CrFe3Ir4(100) (space group I4/mmm), 9.3 Å film; BEEF-vdW (remark: doubtful); density of states N(E) averaged over approximately E_F ± 0.2 eV 1.093 states/eV per atom; near-E_F spin polarization -2.08 %; maximum atom-resolved spin moment 2.711 μB
rock-salt manganese mononitride, Ag substituting for Mn, 1 in 16; PBEsol+DMFT (remark: not the ground state); highest long-lived on-site d-electron moment in the paramagnetic (PM) phase 3.780 μB; highest instantaneous on-site magnetic moment of the d electrons 3.946 μB
Ni3Fe (space group R-3m), (11-20) surface, 3.7 Å film; HSE06 hybrid DFT (remark: doubtful: the run may have ended in a false, metastable or unconverged electronic or spin state); density of states N(E) averaged over approximately E_F ± 0.2 eV 0.180 states/eV per atom; near-E_F spin polarization 34.44 %; maximum atom-resolved spin moment 3.301 μB
Sr2CaGa2Ge2(010) (space group Immm), 6.9 Å film; HSE06 hybrid DFT (remark: doubtful); density of states N(E) averaged over approximately E_F ± 0.2 eV 0.482 states/eV per atom